Calculated properties

crystal & functional & remark & result \\
\hline
Ge0.875Sn0.125/Ge on Ge0.9Sn0.1(001) & HSE06 + SOC & - & conduction band discontinuity ΔE$_{c}$ (positive if higher in Ge) 0.137 eV; valence band discontinuity ΔE$_{v}$ (positive if higher in Ge$_{0.875}$Sn$_{0.125}$) 0.0670 eV; theoretical band gap of Ge$_{0.875}$Sn$_{0.125}$ 0.280 eV; theoretical band gap of Ge 0.484 eV \\
junction between Si$_{1-x}$Ge$_{x}$ (x = 0.1875) and Si$_{1-x}$Sn$_{x}$ (x = 0.125) grown on Si(001) & HSE06 + SOC & - & conduction band discontinuity ΔE$_{c}$ (positive if higher in Si$_{0.875}$Sn$_{0.125}$) -0.0855 eV; valence band discontinuity ΔE$_{v}$ (positive if higher in Si$_{0.8125}$Ge$_{0.1875}$) -0.295 eV; theoretical band gap of Si$_{0.8125}$Ge$_{0.1875}$ 0.980 eV; theoretical band gap of Si$_{0.875}$Sn$_{0.125}$ 0.600 eV \\
junction between In$_{x}$Ga$_{1-x}$As (x = 0.4375) and In$_{0.4375}$Al$_{0.5625}$As$_{0.625}$P$_{0.375}$ grown on In$_{0.375}$Al$_{0.625}$As(001) & HSE06 + SOC & - & conduction band discontinuity ΔE$_{c}$ (positive if higher in In$_{0.4375}$Al$_{0.5625}$As$_{0.625}$P$_{0.375}$) 0.740 eV; valence band discontinuity ΔE$_{v}$ (positive if higher in In$_{0.4375}$Ga$_{0.5625}$As) 0.429 eV; theoretical band gap of In$_{0.4375}$Ga$_{0.5625}$As 0.719 eV; theoretical band gap of In$_{0.4375}$Al$_{0.5625}$As$_{0.625}$P$_{0.375}$ 1.89 eV \\
junction between CdTe and Cd$_{x}$Mg$_{1-x}$Te (x = 0.5625) grown on CdTe(110) & HSE06 + SOC & - & conduction band discontinuity ΔE$_{c}$ (positive if higher in Cd$_{0.5625}$Mg$_{0.4375}$Te) 0.379 eV; valence band discontinuity ΔE$_{v}$ (positive if higher in CdTe) 0.282 eV; theoretical band gap of CdTe 1.27 eV; theoretical band gap of Cd$_{0.5625}$Mg$_{0.4375}$Te 1.93 eV \\
In0.5625Al0.0625Ga0.375As/In0.1875Al0.8125As0.875Sb0.125 on InP(001) & HSE06 + SOC & - & conduction band discontinuity ΔE$_{c}$ (positive if higher in In$_{0.1875}$Al$_{0.8125}$As$_{0.875}$Sb$_{0.125}$) 0.798 eV; valence band discontinuity ΔE$_{v}$ (positive if higher in In$_{0.5625}$Al$_{0.0625}$Ga$_{0.375}$As) 0.188 eV; theoretical band gap of In$_{0.5625}$Al$_{0.0625}$Ga$_{0.375}$As 0.691 eV; theoretical band gap of In$_{0.1875}$Al$_{0.8125}$As$_{0.875}$Sb$_{0.125}$ 1.68 eV \\
junction between Al$_{0.0625}$Ga$_{0.9375}$As$_{0.5}$Sb$_{0.5}$ and In$_{x}$Al$_{1-x}$As (x = 0.9375) grown on InP(001) & HSE06 + SOC & - & conduction band discontinuity ΔE$_{c}$ (positive if higher in In$_{0.9375}$Al$_{0.0625}$As) -0.619 eV; valence band discontinuity ΔE$_{v}$ (positive if higher in Al$_{0.0625}$Ga$_{0.9375}$As$_{0.5}$Sb$_{0.5}$) 0.260 eV; theoretical band gap of Al$_{0.0625}$Ga$_{0.9375}$As$_{0.5}$Sb$_{0.5}$ 0.824 eV; theoretical band gap of In$_{0.9375}$Al$_{0.0625}$As 0.465 eV \\
In0.3125Ga0.6875Sb/In0.3125Al0.6875As0.5625Sb0.4375 on In0.125Al0.875Sb(001) & HSE06 + SOC & - & conduction band discontinuity ΔE$_{c}$ (positive if higher in In$_{0.3125}$Al$_{0.6875}$As$_{0.5625}$Sb$_{0.4375}$) 0.238 eV; valence band discontinuity ΔE$_{v}$ (positive if higher in In$_{0.3125}$Ga$_{0.6875}$Sb) 0.458 eV; theoretical band gap of In$_{0.3125}$Ga$_{0.6875}$Sb 0.299 eV; theoretical band gap of In$_{0.3125}$Al$_{0.6875}$As$_{0.5625}$Sb$_{0.4375}$ 0.995 eV \\
ZnSe/In0.75Al0.25P on In0.75Al0.25P(110) & HSE06 + SOC & this method failed a lab check: barrier for electrons & conduction band discontinuity ΔE$_{c}$ (positive if higher in In$_{0.75}$Al$_{0.25}$P) 0.175 eV \\
junction between Al$_{0.0625}$Ga$_{0.9375}$As$_{0.4375}$Sb$_{0.5625}$ and In$_{x}$Al$_{1-x}$As (x = 0.75) grown on InP(001) & HSE06 + SOC & - & conduction band discontinuity ΔE$_{c}$ (positive if higher in In$_{0.75}$Al$_{0.25}$As) -0.375 eV; valence band discontinuity ΔE$_{v}$ (positive if higher in Al$_{0.0625}$Ga$_{0.9375}$As$_{0.4375}$Sb$_{0.5625}$) 0.476 eV; theoretical band gap of Al$_{0.0625}$Ga$_{0.9375}$As$_{0.4375}$Sb$_{0.5625}$ 0.777 eV; theoretical band gap of In$_{0.75}$Al$_{0.25}$As 0.878 eV \\
junction between Hg$_{x}$Mg$_{1-x}$Se (x = 0.4375) and ZnTe grown on ZnTe(001) & HSE06 + SOC & - & conduction band discontinuity ΔE$_{c}$ (positive if higher in ZnTe) 1.35 eV; valence band discontinuity ΔE$_{v}$ (positive if higher in Hg$_{0.4375}$Mg$_{0.5625}$Se) -0.898 eV; theoretical band gap of Hg$_{0.4375}$Mg$_{0.5625}$Se 1.54 eV; theoretical band gap of ZnTe 1.99 eV \\
junction between Hg$_{0.6875}$Zn$_{0.3125}$S$_{0.0625}$Te$_{0.9375}$ and Hg$_{x}$Mg$_{1-x}$Te (x = 0.5625) grown on CdTe(001) & HSE06 + SOC & - & conduction band discontinuity ΔE$_{c}$ (positive if higher in Hg$_{0.5625}$Mg$_{0.4375}$Te) 0.467 eV; valence band discontinuity ΔE$_{v}$ (positive if higher in Hg$_{0.6875}$Zn$_{0.3125}$S$_{0.0625}$Te$_{0.9375}$) 0.358 eV; theoretical band gap of Hg$_{0.6875}$Zn$_{0.3125}$S$_{0.0625}$Te$_{0.9375}$ 0.143 eV; theoretical band gap of Hg$_{0.5625}$Mg$_{0.4375}$Te 0.968 eV \\
junction between In$_{x}$Ga$_{1-x}$As (x = 0.5) and AlAs$_{1-x}$Sb$_{x}$ (x = 0.375) grown on InP(001) & HSE06 + SOC & - & conduction band discontinuity ΔE$_{c}$ (positive if higher in AlAs$_{0.625}$Sb$_{0.375}$) 0.775 eV; valence band discontinuity ΔE$_{v}$ (positive if higher in In$_{0.5}$Ga$_{0.5}$As) 0.0960 eV; theoretical band gap of In$_{0.5}$Ga$_{0.5}$As 0.652 eV; theoretical band gap of AlAs$_{0.625}$Sb$_{0.375}$ 1.52 eV \\
junction between In$_{x}$Ga$_{1-x}$As (x = 0.3125) and In$_{0.3125}$Al$_{0.6875}$As$_{0.1875}$P$_{0.8125}$ grown on In$_{0.25}$Al$_{0.75}$As(001) & HSE06 + SOC & - & conduction band discontinuity ΔE$_{c}$ (positive if higher in In$_{0.3125}$Al$_{0.6875}$As$_{0.1875}$P$_{0.8125}$) 0.458 eV; valence band discontinuity ΔE$_{v}$ (positive if higher in In$_{0.3125}$Ga$_{0.6875}$As) 0.591 eV; theoretical band gap of In$_{0.3125}$Ga$_{0.6875}$As 0.801 eV; theoretical band gap of In$_{0.3125}$Al$_{0.6875}$As$_{0.1875}$P$_{0.8125}$ 1.85 eV \\
junction between CaHfO$_{3}$ and PbSnO$_{3}$ grown on GdScO$_{3}$(001) & a dielectric-dependent hybrid + SOC & this method failed a lab check: barrier for electrons & conduction band discontinuity ΔE$_{c}$ (positive if higher in PbSnO$_{3}$) -2.69 eV \\
PbTiO3/CaHfO3 on GdScO3(001) & a dielectric-dependent hybrid + SOC & this method failed a lab check: barrier for electrons & conduction band discontinuity ΔE$_{c}$ (positive if higher in CaHfO$_{3}$) 2.87 eV \\
Zn0.5Cd0.5Te/MgTe on Zn0.5Cd0.5Te(001) & HSE06 + SOC & - & conduction band discontinuity ΔE$_{c}$ (positive if higher in MgTe) 0.762 eV; valence band discontinuity ΔE$_{v}$ (positive if higher in Zn$_{0.5}$Cd$_{0.5}$Te) 0.704 eV; theoretical band gap of Zn$_{0.5}$Cd$_{0.5}$Te 1.56 eV; theoretical band gap of MgTe 3.02 eV \\